Calculated properties

DFT-PBEsol gives Ti₂TcIr (space group Fm3̄m) a density of 11.12 g/cm³ and a D(EF) of 0.25 per eV per atom. r2SCAN+rVV10 predicts that KSbTe (space group P4/nmm) has a density of 4.48 g/cm³, a decomposition energy (negative if stable) of 263 meV/atom, a cohesion energy of 2.53 eV atom⁻¹ and a D(EF) of 0.33 per eV per atom.